Computed values

rhombohedral antimony (+0.5% (0001) biaxial strain) was studied in DFT-PBEsol, where its elastic strain energy equals 0.478 meV per atom and its average of the two in-plane principal stresses (tension taken as positive) equals 0.502 GPa.
BaGa2H2 in P-3m1 (ε_[0001] = -3%, uniaxial) was studied in PET-MAD-S 1.6 (machine-learned potential), where its elastic strain energy equals 2.708 meV per atom and its longitudinal stress in uniaxial tension (+) or compression (−) equals -1.675 GPa.
Within PET-OMat-S (machine-learned potential), Cu6SeS5 in Cm (-2.4% biaxial (010) strain at constant perpendicular cell length) is found to have an elastic strain energy of 11.60 meV per atom and an average of the two in-plane principal stresses (tension taken as positive) of -4.679 GPa.
CaSrTi2O6 in Pmm2 (ε_[100] = +2.25%, uniaxial) was studied in PBE+U, where its elastic strain energy equals 4.046 meV per atom and its longitudinal stress in uniaxial tension (+) or compression (−) equals 4.702 GPa.
Within DFT (LDA), Ga2AlBN4 in Pm (-3% biaxial (001) strain at constant perpendicular cell length) is found to have an elastic strain energy of 31.00 meV per atom and an average of the two in-plane principal stresses (tension taken as positive) of -18.64 GPa.
Within DFT-PBEsol, GaAlN2 in P4/mmm (-1.6% (001) biaxial strain) is found to have an elastic strain energy of 6.459 meV per atom and an average of the two in-plane principal stresses (tension taken as positive) of -7.463 GPa.
Within SevenNet-0 (machine-learned potential), W3Mo2Si10 in C2/m (+3% strain along the [010] axis, no transverse cell relaxation) is found to have an elastic strain energy of 9.782 meV per atom and a longitudinal stress in uniaxial tension (+) or compression (−) of 7.401 GPa.
Au2In in Amm2 (+3% (001) biaxial strain) was studied in DFT-PBE (remark: doubtful), where its elastic strain energy equals 5.893 meV per atom.
In4TeSe2S in Fmm2 (-1.5% biaxial strain in the (001) plane) was studied in DFT (LDA), where its elastic strain energy equals 2.863 meV per atom and its average of the two in-plane principal stresses (tension taken as positive) equals -1.178 GPa.
Within MACE-MPA-0 (machine-learned potential), PtPd2Ni3Si3 in Pm (-2% (001) biaxial strain) is found to have an elastic strain energy of 5.973 meV per atom and an average of the two in-plane principal stresses (tension taken as positive) of -3.734 GPa.
Within EAM (force field), Fe2PtNi5 in Pmmm (-2.4% (100) biaxial strain) is found to have an elastic strain energy of 7.280 meV per atom and an average of the two in-plane principal stresses (tension taken as positive) of -4.620 GPa.
SrBa2F6 in P-3m1 (+3.38% shear strain between [0001] and [11-20]) was studied in DFT-PBEsol, where its elastic strain energy equals 1.846 meV per atom and its shear stress component equals 0.970 GPa.
Within CHGNet 0.3.0 (machine-learned potential), MnFe3Ni4 in P2/m (+1.5% biaxial strain in the (001) plane, other dimensions held) is found to have an elastic strain energy of 3.457 meV per atom and an average of the two in-plane principal stresses (tension taken as positive) of 3.277 GPa.
Tl6VNbO8 in Amm2 (+1.6% (001) biaxial strain) was studied in PET-OMAD-S (machine-learned potential), where its elastic strain energy equals 1.532 meV per atom and its average of the two in-plane principal stresses (tension taken as positive) equals 0.755 GPa.
Within SevenNet-0 (machine-learned potential), ZnIn6GeN8 in P3m1 (+2.25% shear strain between [1-100] and [0001]) is found to have an elastic strain energy of 1.094 meV per atom and a shear stress component of 1.037 GPa.
Within GFN1-xTB (tight binding), Ge5Si3 in Cm (+3% biaxial (001) strain at constant perpendicular cell length) is found to have an elastic strain energy of 20.29 meV per atom and an average of the two in-plane principal stresses (tension taken as positive) of 4.194 GPa.